GGA-PBEsol run on La7YO12 in Pm, (001) plane strained biaxially by +1.6%, remaining dimensions unchanged finished: energy difference ΔE with respect to the unstrained lattice = 5.712 meV atom⁻¹, average in-plane stress (tensile positive) = 3.782 GPa
PET-OMAD-S (machine-learned potential) run on Ga2InPAs2 in P3m1, (0001) plane strained biaxially by +3%, remaining dimensions unchanged finished: energy difference ΔE with respect to the unstrained lattice = 19.01 meV atom⁻¹, average in-plane stress (tensile positive) = 4.019 GPa